Calculated properties

| crystal | space group | functional | calculated band gap Eg [eV] |
|---|---|---|---|
| hexagonal LaPt4Ni | P6/mmm, #191 | HSE06 hybrid DFT | 0.00 |